- copper in Fm3̄m, aluminum as a solute on the (100) face, unreconstructed, with the step along [011], on the vicinal (9 -1 1) surface with terraces 11.4 Å wide, one Al per 7.6 Å of step, with Al in place of a top-layer Cu atom at the step's foot: PBEsol z − z(unrelaxed step edge) -1.60 angstrom, lateral offset from the unrelaxed step edge toward the lower terrace 1.38 angstrom, d_min(Al-Cu) 2.48 angstrom
- 3R-MoS2 in R3m, Sn on S's site, on the 3a site with 3 Mo neighbours at a mean 2.40 Å: r2SCAN+rVV10 with HSE06 band edges (remark: such peaks were too low in GaN) emission peak energy for radiative electron capture in charge state 0 0.71 eV
- the Σ19 (331)[1-10] symmetric tilt grain boundary in rock-salt HfN: RPBE (remark: not checked against measurements) separation energy 2.59 J m⁻²
- the aqueous cleavage of the Si-H bond of Si(OH)-H on an edge of a ten-atom cage cut from silicon and capped with H, as on a (100) face (a cluster model of silicon) by HF, 3 further explicit waters, etchant at 1 mol/L, an alternative to the lowest path found, associative path: r2SCAN-D4/SMD//B3LYP-D4 (remark: this method missed its lab check) Δ‡G at 25 °C (greatest increase from the reactants or any preceding local minimum) 59.2 kJ/mol
- surface reaction IrCl₂_ads → IrCl_ads + Cl_ads on single-crystal Ir(111): harmonic transition-state theory on rev-vdW-DF2 (remark: this method missed its lab check on barriers) log10 kb (s⁻¹ per site, unit coverages) at 300 °C 8.9
- gas-phase dissociative ionization e⁻ + IrMe(CO)2 → IrMe(CO) + CO⁺ + 2 e⁻: CCSD(T)//ωB97X-D3(BJ) (remark: not checked against measurements) thermodynamic threshold energy at 0 K 15.89 eV
- surface-fluorinated monoclinic HfO₂(1̄11) (F areal density 18.3 nm⁻²), one impact of a neutral 15 eV Ar atom, incident along the normal, aimed at a point 0.1 Å from the highest Hf atom, on a line that passes 0.54 Å from F 1.8 Å above the top and 0.10 Å from Hf at the top, slab at 0 K, at the moment of the greatest force on the projectile: r2SCAN+rVV10 on r2SCAN geometries (remark: not checked against measurements; one trajectory, not a mean) system potential energy measured from that of the unperturbed target and the free projectile 5.37 eV
- regular Al–O bond near the interface between amorphous InGaZnO₄ and amorphous Al₂O₃ on top of it, 0.8 Å into the amorphous Al2O3 from interface 2, total charge 0, reaction: Al-O + H2 → Al-H + H-O: HSE06 (remark: one path at one site in one model; the end is hardly a minimum; not checked against measurements) reverse energy barrier 0.03 eV, reaction energy 0.54 eV